Calculated properties

- the gas-phase silylation Zr(N(CH3)2)4 + Si2H6 → Zr(N(CH3)2)3(SiH3) + SiH3N(CH3)2: ωB97X-D3(BJ) first reactant's reacting Zr–N bond length 2.05 Å, Zr-N Mayer BO (reacting bond, reactant 1) 0.90, Hirshfeld charge of Zr in the first reactant 0.67 e, second-reactant Si-Si bond length for the bond that reacts 2.33 Å, Mayer bond order for the Si-Si bond of the second reactant that undergoes reaction 0.95, second reactant's Hirshfeld charge on the reaction-site silicon atom 0.2 e
- gaseous SiF3(NHMe), name: trifluoro(methylamino)silane: binary-encounter-Bethe (BEB) theory on G0W0 levels//ωB97X-D3(BJ) (remark: not checked against measurements) total ionisation cross section σ_ion for 100 eV electrons 10.6 Å², total ionisation cross section σ_ion for 200 eV electrons 9.25 Å², total ionisation cross section σ_ion for 500 eV electrons 5.86 Å², total ionisation cross section σ_ion for 1000 eV electrons 3.66 Å²
- CH3 adsorbed on Si-terminated NbSi2(10-12) precovered with 9.1 Cl per nm², 1.53 nm² cell: RPBE//rev-vdW-DF2 (remark: the same calculation in rev-vdW-DF2 missed its lab check on clean surfaces; the surface itself rearranges; the layer rearranges into a higher form than its reference, and a lower one may exist; the layer has a lower arrangement that the search missed; the search may have missed a lower arrangement of the layer; may include a further rebuilding of the surface) binding energy to the surface (negative if bound) -1.30 eV, coverage-induced change in adsorption energy from the clean surface (positive if weaker) 0.73 eV
- gallium zinc oxide (amorphous, 5 Ga per 1 Zn), O atom (neighbours Ga at 1.88 Å (which has 5 O), Zn at 1.91 Å (4 O), Ga at 2.01 Å (5 O)), sample 3, generated by quenching, no defect introduced: r2SCAN ΔSCF (remark: not checked against measurements; a learned potential made the glass) O 1s chemical shift in binding energy, referenced to the average of all O sites in the defect-free film -0.77 eV
- BiSbTe3 [P2/m, monoclinic], Ar interstitial (Ar(i)), ordered alloy: DD-RSH-CAM (remark: a lower state may be missing; this method missed its lab check) only thermodynamically stable charge state 0.00 e
- m-O2Zr, Si-Al pair (Si(Zr)–Al(Zr)), charge 0, spin 1/2, about C1 symmetry, nucleus: Zr with 7 O at 2.04 to 2.36 Å, 2.16 Å from the atom with the most spin: r2SCAN on HSE06 geometries (remark: a lower, rearranged state exists) C_Q(⁹¹Zr) 28.8 MHz, spin density integrated over the atom's Voronoi cell -0.005 electrons
- AlTi [P4/mmm, tetragonal], Ar at a vacancy trap on the Ti sublattice, Ar at Ti vacancy, 4 Ti and 8 Al neighbours, vacancy formation included, Ar gas and elemental Ti references: RPBE on rescaled r2SCAN geometries (remark: not checked against measurements; run without spin, though r2SCAN would give the crystal moments) heat of solution without zero-point correction 6.26 eV, impurity solution energy after r2SCAN zero-point correction 6.28 eV
- a free-standing (-111) film of 6 cation layers cut from monoclinic (P21/c) ZrO2, bare, doped with 2 Sm for Zr and 1 O vacancy per 44 Å² cell, dopants in the outermost cation layer: one-shot HSE06 on r2SCAN+rVV10 orbitals and geometries (remark: the same calculation in r2SCAN+rVV10 missed its lab check) energy of segregation from the centre of the film (negative if favourable) -1.143 eV per Sm
- N vacancy with added O near the Al2O3/GaN(0001) interface, 0.9 Å inside GaN from interface 2, Al2O3/GaN on the (000-1) N face: HSE06 (remark: one site in one model; one charge is only metastable; this method missed its lab check) ε(+1/-1) − E_VBM, GaN 3.95 eV
- zinc-blende InP [F-43m], Na on In's site, charge -1, spin 1/2, about C3v symmetry, nucleus: P with 3 In at 2.50 to 2.51 Å and 1 Na at 2.66 Å, 4.55 Å from the atom with the most spin, mean of 3 alike: r2SCAN on HSE06 geometries spin density integrated over the atom's Voronoi cell 0.023 electrons
- 4H-CSi [P63mc, hexagonal], Si-As pair (Si(C)–As(Si)), 4H polytype, charge 0, spin 1/2, on the hexagonal site of C and the quasi-cubic site of Si, about Cs symmetry, nucleus: C with 3 Si at 1.87 Å and 1 As at 1.98 Å, 1.98 Å from the atom with the most spin: DD-PBE0 on HSE06 geometries (remark: this charge is never the stable one) isotropic ¹³C hyperfine coupling constant 91.3 MHz, b(¹³C) (where A∥ = a + 2b) 9.57 MHz, spin density integrated over the atom's Voronoi cell 0.115 electrons
- alpha-Al2O3, N-Mg pair (N(O)–Mg(Al)), charge +3, spin 1/2, about C1 symmetry, nucleus: Mg with 5 O at 1.89 to 2.16 Å and 1 N at 2.11 Å, part of the defect, 2.11 Å from the atom with the most spin: DD-PBE0 on HSE06 geometries (remark: the isotropic part lacks core polarization) ²⁵Mg isotropic hyperfine coupling constant 0.82 MHz, b(²⁵Mg) = (A∥ − a)/2 -0.68 MHz
- decomposition Al(CH3)2ClI* → Al(CH3)ClI* + CH3* on θ-CuAl2(101) with Al/Cu termination: rev-vdW-DF2 (remark: this method missed its lab check; an earlier saddle may be higher) barrier height from the adsorbed reactant to the transition state 0.77 eV
- interstitial O near the interface of amorphous HfO2 on amorphous In3GaZn2O8, 1.0 Å into the amorphous HfO2 from interface 1, bonded to 2 Hf + 1 O + 1 Zn at charge +2, bonded to 1 Hf + 1 In + 1 Zn at charge -2: HSE06 (remark: one site in one model; the glass itself may hold the carrier; includes a wider rearrangement of the stack; the defect moves or rebonds away from this site; not converged with the cell's size; this method missed its lab check; includes rebonding) mass-weighted displacement ΔQ between charge states +2 and +1 19.7 amu^½ Å
- bare Co(0001), F atom (in F4W; bonded to W, and to Co of the surface; one of 2 alike) of the adsorbed product of the step WF5* → WF4* + F* (earlier: WF6 dissociates at its bond to F), coverage 1.19 per nm²: r2SCAN+rVV10 (remark: the product may have lower forms) interatomic distance between bonded F and W atoms 1.91 Å, F–Co(surf) bond length 2.21 Å, height h above the top non-H atom of the adsorbate-free slab 2.3 Å
- AlAs [F-43m], recoiling Al atom, bonded to 4 As, 144-atom cell at 0 K, kicked along [1 1 0.17], 28° from pointing at a bonded neighbour, on a line that passes 0.5 Å from the Al atom 4.0 Å ahead, one trajectory after a recoil of 17.2 eV: r2SCAN molecular dynamics distance of the primary knock-on atom (PKA) from its initial position at 36.48 fs 2.57 Å, distance of the primary knock-on atom (PKA) from its initial position at 54.83 fs 3.44 Å, distance of the primary knock-on atom (PKA) from its initial position at 81.4 fs 3.94 Å, distance of the primary knock-on atom (PKA) from its initial position at 123.01 fs 4.69 Å, distance of the primary knock-on atom (PKA) from its initial position at 184.17 fs 5.00 Å, distance of the primary knock-on atom (PKA) from its initial position at 273.57 fs 5.15 Å